Computed values

Compound	Case	Functional	Remark	Result
CH$_{3}$OH* dissociation to CH$_{3}$O* + H* on Cl/Ru(0001) with 5.9 Cl atoms/nm²	1.02 nm² cell	r2SCAN+rVV10//rev-vdW-DF2	the same calculation in rev-vdW-DF2 missed its lab check on clean surfaces' barriers; any barrier to entering the layer is left out	energy of the transition state relative to the gas-phase reactant 0.02 eV
reaction Mo(C6H6)2* → Mo(cyclo[CCHCHCHCHCH])(C6H6)* + H* on Mo(321) precovered with 10.8 O per nm²	1.67 nm² cell	rev-vdW-DF2	this method missed its lab check on clean surfaces' barriers; any barrier to entering the layer is left out	energy of the transition state relative to the gas-phase reactant -0.73 eV
reaction Ir(hfac)(CO)2* → Ir(hfac)(CO)* + CO* on Ir(111) precovered with 5.6 NH per nm²	1.61 nm² cell, hfac: hexafluoroacetylacetonate	RPBE//rev-vdW-DF2	the layer has a lower arrangement that the search missed; the barrier may be too high, as the path starts above the reactants' lowest state; counts from the reactant's rearranged layer; the top may be too high, as its layer is in a higher form than the reactant's; the search may have missed a lower arrangement of the layer	energy of the transition state relative to the gas-phase reactant 0.31 eV; energy of the transition state less that on the clean surface, both relative to the gas 0.16 eV
NH$_{3}$* dissociation to NH$_{2}$* + H* on Cl/Rh(211) with 5.6 Cl atoms/nm²	1.07 nm² cell	r2SCAN+rVV10//rev-vdW-DF2	the same calculation in rev-vdW-DF2 missed its lab check on clean surfaces' barriers; the barrier may be too high, as the path starts above the reactants' lowest state; the layer rearranges into a higher form than its reference, and a lower one may exist; any barrier to entering the layer is left out; the slab's lower magnetic state isn't used	energy of the transition state relative to the gas-phase reactant 0.08 eV